Formula  Symmetry  Case  Theory  Result
LaNi4Si  No. 65  (110) surface plane, nonmagnetic calculation  r2SCAN  specific surface energy 1.65 J/m^2
Ba8O22V7  No. 166  -  r2SCAN  E_f -3.04 eV atom⁻¹
Mn5O12V4  No. 15  -  r2SCAN+U  atomic volume 11.1 Å³ per atom
HfO4V  No. 12  -  r2SCAN  E_f -3.16 eV atom⁻¹